At the DLPNO-CCSD(T)/CBS//B3LYP-D4 plus ωB97M-V/SMD solvation with no outer waters and a literature proton hydration energy level, the loss of H⁺ from [Ru(C2H4NO2)(H2O)4]⁺ to give [Ru(C2H4NO2)(OH)(H2O)3] in water (ligand, in any protonation state: glycinate) (remark: the same calculation in ωB97M-V/SMD missed its lab check; the method's mean absolute error on like measurements is 4.4 log units) shows a pKa at 25 °C of 12.9.

At the GGA-PBEsol level, Rh randomly substituted for Ni in AlNi in Pm-3m (2.8 defects per 100 lattice sites, i.e. 6% of the Ni sublattice) shows a density of states at the Fermi level of 0.42 states/(eV atom).

At the HSE06 on r2SCAN geometries level, an O atom (bonded to 2 In and 1 Ga; 1.63 Å from the defect) at interstitial H (charge +1; as a hydroxyl; nearest metals In at 2.6 Å, In at 2.6 Å, Ga at 2.6 Å, Ga at 2.7 Å and In at 3.0 Å) in a-InGaZnO (In:Ga:Zn = 3:2:1) (remark: such values missed their lab check; a learned potential made the glass) shows a quadrupole coupling C_Q of ¹⁷O of 3.23 MHz.

According to RPBE//r2SCAN+rVV10, the ligand transfer F* + SiCl(CH3)3 → Cl* + SiF(CH3)3, which hands Cl to a top Sc atom (originally bonded to 5 F) on ScF3(100) surface at its five-coordinated site (simulation cell with a 1.62 nm² cross-section parallel to the surface) (remark: r2SCAN+rVV10 missed its lab check on barriers) has an activation barrier (from the adsorbed state) of 1.24 eV, a transition-state energy (relative to the separated reactants) of 1.22 eV and a reverse barrier (from the adsorbed products) of 1.20 eV.

At the PBEsol on r2SCAN geometries level, Li_{i} in CZr in Fm-3m (remark: not checked against measurements) shows a solution energy (against bulk Li) of 3.22 eV.

At the RPBE on rescaled rev-vdW-DF2 geometries level, atomic C on the Mo(100) surface (1.3 C atoms/nm², most stable site) (remark: the same calculation in rev-vdW-DF2 missed its lab check on pure metals) shows an adsorption energy (C taken from gaseous CH4 minus 2 H2, negative if exothermic) of 0.12 eV.

According to LAK on r2SCAN geometries, ZnO (space group P63mc) doped with 2.6×10²¹ cm⁻³ P (6.25% of the Zn sublattice) (neutral-dopant supercell, cell held at the pristine r2SCAN lattice, mirror-only site symmetry, spin-orbit coupling omitted) (remark: not checked against measurements) has a calculated mean energy of the impurity band in the gap (above the valence band edge) of 0.06 eV, a calculated bottom of the impurity band in the gap (above the valence band edge) of -0.14 eV, a calculated top of the impurity band in the gap (above the valence band edge) of 0.15 eV, a filling of the impurity band in the gap of 100 %, a share on P of the impurity band in the gap of 24 % and a share on P's neighbors of the impurity band in the gap of 44 %.

According to r²SCAN, an O atom (bonded to 3 In at 2.06 to 2.09 Å) (the lower in coupling of 2 such) in a-In-Ga-O (cation ratio In:Ga = 3:1) (quenched sample no. 7, free of defects) (remark: such values missed their lab check; a learned potential made the glass) has a quadrupole coupling C_Q of ¹⁷O of 3.63 MHz and a field-gradient asymmetry η of 0.60.

At the r2SCAN+rVV10 level, Ag_5 on OH-covered monoclinic HfO2(-111) (terminal OH: 2.3 nm⁻², bridging OH: 2.3 nm⁻²) (lowest-lying isomer found, unreacted with the support) (remark: this method missed its lab check) shows a binding energy per atom against isolated adatoms (positive if bound) of 1.08 eV, an energy to detach one atom as an isolated adatom of 1.11 eV, an energy per atom relative to the bulk metal of 1.22 eV, a binding energy per atom against free atoms (positive if bound) of 1.95 eV and an energy to split into adsorbed clusters of 3 and 2 atoms of 0.91 eV.

At the r2SCAN+rVV10 on r2SCAN geometries level, Pt_i in amorphous HfO2 (charge state 0, averaged over cells) (remark: not checked against measurements; a learned potential made the glass; a lower path may be missing) shows a barrier to migrate 10 Å from its lowest site of 3.14 eV.

According to r2SCAN+rVV10, the reaction In-O + H2S → In-SH + H-O of one molecule with one In-O bond in amorphous In2O3 (at one 2.32 Å bond picked for a low product, with the attacked In bonded to 5 O, and the leaving O to 4 In at angles of 90°, 105° and 135° to the bond) (remark: a learned potential made the glass; other bonds change too; the molecule falls apart with no barrier; includes a lasting rearrangement of the glass) has a zero-point correction to the reaction energy (from the free gas and the empty glass) of 0.21 eV.

According to binary-encounter-Bethe (BEB) theory on G0W0 levels//ωB97X-D3(BJ), gaseous SiH(NMe2) (name: (dimethylamido)hydridosilicon) (remark: not checked against measurements) has an electron energy at the peak of the ionization cross section of 66 eV.

At the RPBE//r2SCAN+rVV10 level, the etch step (*N)2SiF2 + FNO(g) → (*N)SiF3 + *N(NO) (FNO breaking the Si-N back bond; once the site has reacted with 1 HF; the site also has a dative bond to *NH2) on (0001) surface of β-Si3N4 terminated by F (6.0 nm⁻²) and NH (6.0 nm⁻²) (computational cell spanning 1.50 nm² in the surface plane) (remark: not checked against measurements) shows an adsorption energy before reaction (negative if bound) of 0.01 eV and a reaction energy (from the separated reactants to the product) of 1.30 eV.

According to DD-r2SCAN, the Cl_{C}–Ti_{Si} complex in 4H-CSi (lowest-energy structure taken separately for each charge) (remark: the spin is unsure; not checked against measurements) has a lowest principal value of the elastic dipole (positive if it expands the crystal) (charge +1, Fermi level at the valence band top) of 10.6 eV, a middle principal value of the elastic dipole (positive if it expands the crystal) (charge +1, Fermi level at the valence band top) of 29.7 eV and a highest principal value of the elastic dipole (positive if it expands the crystal) (charge +1, Fermi level at the valence band top) of 33.4 eV.

According to r2SCAN+rVV10, the etch step (*Si)GeCl3 + *Ge-Cl → *Si + *Ge + GeCl4(g) (GeCl4 leaving, with a neighbour's Cl; once the site has reacted with 2 Cl2) on Si0.5Ge0.5(100)-(2×1), with one Cl on each dimer atom (at the Ge that starts bonded to Cl at 2.18, Cl at 2.18, Cl at 2.19, Cl at 2.78 and Si at 2.53 Å, whose 2.53 Å bond breaks, 1.22 nm² cell) (remark: includes the strain of a crowded layer; its k-points omit Γ, so the gap may be too wide; one random arrangement of the alloy) has a calculated gap of the thin slab with its surface states (before the step) of 1.53 eV.

At the r²SCAN level, a vacant oxygen site near the boundary between amorphous SiO2 and the (-201) face of β-phase Ga2O3 (d = 0.4 Å from interface 2 into a-SiO2, first shell 2 Ga / 1 Si) (remark: one site in one model; shallow levels aren't counted) shows a stable charge with the Fermi level at the VBM of β-Ga2O3 of 2 e and a stable charge with the Fermi level at the CBM of β-Ga2O3 of 0.00 e.

At the HSE06 ΔSCF on r2SCAN+rVV10 geometries level, a Cl atom (bonded to Nb; Cl-Nb 2.33 Å; one of 4 alike) of intact adsorbed NbCl5 on OH/H-terminated Si(100)-(2×1) (one of each per dimer, all OH on the same side of the dimer row) (surface concentration Γ = 0.85 nm⁻²) (remark: its lab check passed, but had no case like this; the surface is metastable, as it has a lower form; less sure, as electrons probably drifted into a level that the hole pulls down) shows a core-level Cl 2p3/2 binding energy (from the vacuum level of the adsorbate-free surface, calibrated to one measured line) of 203.43 eV.

According to LAK ΔSCF on r2SCAN geometries, an O atom (neighbours Ga at 1.84 Å (which has 4 O), Ga at 1.89 Å (4 O), Ga at 1.96 Å (4 O); 1.68 Å from the defect) at an O vacancy holding two H (charge 0; as two H on metals; the missing O was bonded to 3 Ga; nearest metals Ga at 1.7 Å, Ga at 1.9 Å, Ga at 2.0 Å, Ga at 3.2 Å and Zn at 3.2 Å) in a-Ga-Zn-O (cation ratio Ga:Zn = 5:1) (remark: not checked against measurements; a learned potential made the glass; includes a lasting rearrangement of the glass) has a core-level O 1s binding-energy shift (relative to its element's mean in the defect-free film) of 1.05 eV.

At the HSE06-D3(BJ)//r2SCAN+rVV10 level, the reaction O-H* + InCp → O-In* + CpH (first ligand exchange) on hydroxylated wurtzite ZnO(0001), with 5.6 bridging OH per nm² (1.08 nm² cell) (remark: not checked against measurements; a bond of the adsorbed molecule has already changed; the polar slab has an unscreened field) shows an adsorption energy before reaction (negative if bound) of -1.51 eV.

At the optB88-vdW//rev-vdW-DF2 level, the reaction Ti(N(CH3)2)2Cl2* → Ti(N(CH3)2)2Cl* + Cl* on Al-terminated Al3Ti(110) precovered with 17.1 Al per nm² (1.4 nm² of surface per periodic cell) (remark: the same calculation in rev-vdW-DF2 missed its lab check on clean surfaces' barriers) shows an activation barrier from the adsorbed reactant of 0.32 eV, an energy of the transition state relative to the gas-phase reactant of -0.65 eV and an energy of the transition state less that on the clean surface, both relative to the gas of 1.07 eV.

According to r²SCAN, an O atom (bonded to 2 Ga and 2 Zn; 3.18 Å from the defect) at an O vacancy (charge 0; the missing O was bonded to 2 Ga and 1 Zn; nearest metals Ga at 1.5 Å, Ga at 1.6 Å, Zn at 2.4 Å, Ga at 3.3 Å and Zn at 3.5 Å) in amorphous In-Ga-Zn oxide (In:Ga:Zn = 1:3:6) (remark: not checked against measurements; a learned potential made the glass; with the core hole its sign may differ) has an initial-state O 1s binding-energy shift (relative to its element's mean in the defect-free film) of 1.40 eV and an initial-state O 1s binding-energy shift (relative to the same atom without the defect) of 0.25 eV.

At the r²SCAN level, an O atom (bonded to 1 In, 2 Ga and 1 Zn; 3.85 Å from the defect) at an O vacancy holding one H (charge +1; as H on metal; the missing O was bonded to 1 In, 1 Ga and 1 Zn; nearest metals Ga at 2.1 Å, Zn at 2.1 Å, In at 2.7 Å, Ga at 2.7 Å and Zn at 3.1 Å) in a-InGaZnO (In:Ga:Zn = 1:4:1) (remark: such values missed their lab check; a learned potential made the glass) shows a quadrupole coupling C_Q of ¹⁷O of 2.74 MHz and a field-gradient asymmetry η of 0.55.

At the r2SCAN-D4/SMD//B3LYP-D4 level, the Si-Si bond oxidation of SiH(OSiH3)2-SiH3 (cluster model of silicon's native oxide) by H2O2 with HF in aqueous solution (concerted oxidation pathway, 3 extra explicit waters, 1 mol L⁻¹ pre-associated etchant) (remark: this method missed its lab check) shows a Gibbs energy of the reactant complex relative to the separated reactants (25 °C) of 34.1 kJ/mol, a Gibbs energy of the transition state relative to the separated reactants (2 Si-O bonds form, Si-Si breaks, O-O breaks and 4 H transfers, 25 °C) of 57.0 kJ/mol and a Gibbs energy of the product complex relative to the separated reactants (25 °C) of -519.0 kJ/mol.

According to rev-vdW-DF2, the transition state for Si diffusion into the ferromagnetic Ni(100) surface (1.8 silicon atoms per square nanometre, between its most stable site on the surface and its most stable site 2.15 to 4.3 Å down) (remark: the saddle leads to a state with a displaced host atom) has a vibrational frequency of Si in the fixed host (lower of two modes across the path) of 390 cm⁻¹ and a vibrational frequency of Si in the fixed host (higher of two modes across the path) of 413 cm⁻¹.